Computed values

Compound  Symmetry  Method  Magnetic moment [μ_B/atom]
Co$_8$Mn$_3$AlGa$_4$  Pm-3m, no. 221  HSE06  1.22